{"compound": "a-InGaZnO4 cooled at a rate of 3 × 10¹² K/s", "system": "O atom (bonded to 1 In and 2 Ga; 3.10 Å from the defect) at an O vacancy holding one H (charge +1; as H on metal; the missing O was bonded to 3 In and 1 Zn; nearest metals Zn at 2.0 Å, In at 2.0 Å, In at 2.7 Å, In at 3.1 Å and Ga at 3.3 Å)", "method": "r2SCAN meta-GGA", "remark": "such values missed their lab check; a learned potential made the glass", "NQCC C_Q for ¹⁷O [MHz]": 4.26, "EFG asymmetry parameter η": 0.72}
{"compound": "amorphous In-Ga-Zn oxide (In:Ga:Zn = 3:1:2)", "system": "O atom (bonded to 1 In, 1 Ga and 1 Zn; 3.67 Å from the defect) at an O vacancy (charge 0; the missing O was bonded to 2 In and 1 Ga; nearest metals In at 1.5 Å, In at 1.6 Å, Ga at 2.9 Å, Ga at 3.1 Å and In at 3.4 Å)", "method": "r2SCAN meta-GGA", "remark": "such values missed their lab check; a learned potential made the glass; it may ionize in a larger cell; includes a lasting rearrangement of the glass", "NQCC C_Q for ¹⁷O [MHz]": 4.77, "EFG asymmetry parameter η": 0.23}
{"compound": "amorphous Ga-Zn oxide (Ga:Zn = 5:1)", "system": "O atom (bonded to 3 Ga; 3.06 Å from the defect) at interstitial H (charge -1; as H on metal; nearest metals Ga at 1.6 Å, Ga at 2.4 Å, Ga at 2.9 Å, Ga at 3.0 Å and Zn at 3.1 Å)", "method": "LAK on r2SCAN geometries", "remark": "such values missed their lab check; a learned potential made the glass; usually not the lowest form at this charge", "NQCC C_Q for ¹⁷O [MHz]": 2.84}
{"compound": "a-InGaZnO (In:Ga:Zn = 2:1:1)", "system": "O atom (bonded to 3 In at 2.07 to 2.19 Å), melt-quench model no. 5, without defects", "method": "r2SCAN with semicore states", "remark": "such values missed their lab check; a learned potential made the glass", "NQCC C_Q for ¹⁷O [MHz]": 4.93}